Calculated properties

| Compound | Functional | Remark | Result |
|---|---|---|---|
| InAs(110)/ZnSnSb2(110) junction | HSE06 | not checked against measurements | VBO (InAs relative to ZnSnSb2) -0.66 eV; CBO (InAs relative to ZnSnSb2) -0.74 eV |
| GaP(110)/ZnSnP2(110) junction | r2SCAN+rVV10 with dielectric-dependent hybrid r2SCAN band edges | not checked against measurements | VBO (GaP relative to ZnSnP2) -0.22 eV; CBO (GaP relative to ZnSnP2) 0.31 eV |
| Er2O2Se(01-11)/ZrS3(001) junction | r2SCAN+rVV10 with HSE06 band edges | 4f levels left out | VBO (Er2O2Se relative to ZrS3) 1.38 eV; CBO (Er2O2Se relative to ZrS3) 2.39 eV |
| Fd-3m Si(100) on P4/nmm SnO(001) | r2SCAN+rVV10 with HSE06 band edges | - | VBO (Si relative to SnO) -0.30 eV; CBO (Si relative to SnO) 0.57 eV |
| ZnSnAs2(110)/CuInSe2(110) junction | HSE06 | not checked against measurements | VBO (ZnSnAs2 relative to CuInSe2) 0.30 eV; CBO (ZnSnAs2 relative to CuInSe2) 0.22 eV |
| Ba4As2O(001)/LiRhO2(0001) junction | r2SCAN+rVV10 with HSE06 band edges | - | VBO (Ba4As2O relative to LiRhO2) 2.62 eV; CBO (Ba4As2O relative to LiRhO2) 0.37 eV |
| hexagonal Si3N4(10-10)/LiBr(100) junction | r2SCAN+rVV10 with HSE06 band edges | - | VBO (Si3N4 relative to LiBr) 1.17 eV; CBO (Si3N4 relative to LiBr) 0.82 eV |
| P63mc CdS(10-10) on F-43m SiC(100) | r2SCAN+rVV10 with HSE06 band edges | - | VBO (CdS relative to SiC) -0.04 eV; CBO (CdS relative to SiC) -0.08 eV |